Calculated properties

formula & system & method & remark & mean effective coordination number of Si & mean bond length of Si [Å] & mean Bader charge of Si [e] & mean change in the bond vectors far from the dopants [Å] \\
\hline
a free-standing (010) film of 6 cation layers cut from polar orthorhombic (Pca21) HfO2 & polar axis c, 2×1 cell, bare, doped with 1 Si for Hf per 53 Å² cell, dopants in the second cation layer at the face with the higher vacuum level before doping & r2SCAN+rVV10 & not checked against measurements & 5.9 & 1.818 & 3.23 & 0.02 \\
isolated slab with 6 metal-atom layers built from bulk ferroelectric Pca21 Hf0.5Zr0.5O2 in the (111) orientation & polar axis c, Hf and Zr in alternate planes, with 1 × (OH⁻ added on the positive face and H⁺ added on the negative face), doped with 1 Si for Hf per 45 Å² cell, dopants in the middle layers & r2SCAN+rVV10 & not checked against measurements & 4.8 & 1.778 & 3.20 & 0.03 \\